First-principles data

monoclinic Ga₂Ni₄ZrHf₃Sb₂ [#5]
functional: r²SCAN
hole mass (harmonic mean over directions): 0.568 m_e
energy of mixing from Zr2Ni2GaSb and Hf2Ni2GaSb in the I-42d structure: 0.503 meV/atom

orthorhombic CdRbKSiS₄ [#23]
functional: MGGAC
remark: doubtful
hole mass (harmonic mean over directions): 2.004 m_e